Computed values

non-crystalline InGaZnO₄, O atom (neighbours Ga at 1.83 Å (which has 4 O), Zn at 1.98 Å (4 O), Zn at 2.10 Å (4 O), In at 2.23 Å (6 O)), pristine, quenched model 8, 1 eV broadening, energies calibrated against the measured ZnO peak / LAK with a full core hole on r2SCAN geometries (remark: not checked against measurements; a learned potential made the glass) / peak cross-section of the O K-edge absorption (1st of 3 peaks) 0.87 Mb / peak cross-section of the O K-edge absorption (2nd of 3 peaks) 1.04 Mb / peak cross-section of the O K-edge absorption (3rd of 3 peaks) 0.42 Mb